AMSET (r²SCAN's bands fitted to HSE06's, with spin-orbit coupling) run on InTiTaO6 [Pc, No. 7] finished: μp at 300 K from AMSET = 5 cm2/V·s, AMSET-predicted Seebeck coefficient α at nh = 10¹⁹ cm⁻³ and T = 300 K = 526 uV/K, AMSET electrical conductivity at 300 K for a hole concentration of 10¹⁹ cm⁻³ = 6 S/cm, μh (AMSET, 300 K, second-best axis) = 5 cm2/V·s, hole mobility at p = 10¹⁹ cm⁻³ and 300 K (AMSET) = 4 cm2/V·s, 1/τ_POP (holes, pure crystal, 300 K) = 38.5 per ps